* Sn2ZrTiO6 in P4/mmm: SevenNet-l3i5 (machine-learned potential) volume 13.6 A^3/atom
* trigonal Cd3 Mg1 O4 in P3m1, No. 156: PBEsol volume 15.2 A^3/atom